## wurtzite GaN [P63mc], Ca on Ga's site next to In on Ga's site, charge 0, spin 1/2, about C1 symmetry, nucleus: Ca with 4 N at 2.20 to 2.26 Å, part of the defect, 2.26 Å from the atom with the most spin
DD-PBE0 on HSE06 geometries results
remark: the isotropic part lacks core polarization
isotropic ⁴³Ca hyperfine coupling a: -5.81 MHz
anisotropic ⁴³Ca hyperfine constant b (A∥ = a + 2b): -6.99 MHz